First-principles data

When ScInN2 [I41/amd] (-0.75% biaxial strain in the (001) plane) is calculated with PBEsol on HSE06 bands + SOC, the electron mobility at 300 K (mean over directions) is 862.1 cm²/(V s), the electron mobility at 300 K (in the strained plane, on average) is 672.8 cm²/(V s) and the electron mobility at 300 K (normal to the strained plane) is 1241 cm²/(V s). When orthorhombic ScIn2AlN4 [Cmmm] is calculated with PBEsol on HSE06 bands + SOC, the electron mobility at 300 K (mean over directions) is 644.0 cm²/(V s), the electron mobility at 300 K (along the stress) is 650.3 cm²/(V s) and the electron mobility at 300 K (across the stress, on average) is 640.9 cm²/(V s). When rhombohedral GaBAs2 [R3m] is calculated with PBEsol on HSE06 bands + SOC, the electron mobility at 300 K (mean over directions) is 254.7 cm²/(V s), the electron mobility at 300 K (in the basal plane) is 262.3 cm²/(V s), the electron mobility at 300 K (along c) is 239.5 cm²/(V s), the hole mobility at 300 K (mean over directions) is 986.0 cm²/(V s), the hole mobility at 300 K (in the basal plane) is 1256 cm²/(V s) and the hole mobility at 300 K (along c) is 446.9 cm²/(V s). When trigonal CsHf2N3 [P-3m1] is calculated with PBEsol on HSE06 bands + SOC, the electron mobility at 300 K (mean over directions) is 148.5 cm²/(V s), the electron mobility at 300 K (in the basal plane) is 183.7 cm²/(V s) and the electron mobility at 300 K (along c) is 78.03 cm²/(V s).